First-principles data

Compound, Space group, Case, Functional, Result
Al3Co4Ta, I4/mmm, -, PBEsol+SOC, electronic DOS in a window of about ±0.2 eV centered on the Fermi energy 0.402 states/eV per atom; maximum spin magnetic moment on a single atom 0.569 μ_B; highest atom-resolved orbital moment mL in absolute value 0.028 μ_B
Nb5Mo3, P4/mmm, "(110) surface, 9.1 Å film", HSE, electronic DOS in a window of about ±0.2 eV centered on the Fermi energy 0.633 states/eV per atom